Simulation summary

According to r²SCAN+rVV10, CsDySeS [R3m] (remark: 4f moments left out) has a net spin moment of 0.00 μ_B/atom.

According to HSE06+D3, hexagonal AlInSe3 [P61] has a net spin moment of 0.00 μ_B/atom.

At the DFT (r2SCAN) level, PtGa [P63/mmc] shows a net spin moment of 0.00 μ_B/atom.

At the DFT (r2SCAN) level, monoclinic CuLa2NiO6 [C2/m] shows a net spin moment of 0.10 μ_B/atom.

According to DFT (r2SCAN), LaCu2Si2 [I4/mmm] has a net spin moment of 0.00 μ_B/atom.

At the DFT (r2SCAN) level, monoclinic Cl15Li31MnO8S [Cm] shows a net spin moment of 0.00 μ_B/atom.

According to hybrid DFT (HSE06), Ga4Al2O9 [P-3c1] has a net spin moment of 0.00 μ_B/atom.

According to r²SCAN+rVV10, monoclinic AlLa3S6SeZn [P21] has a net spin moment of 0.00 μ_B/atom.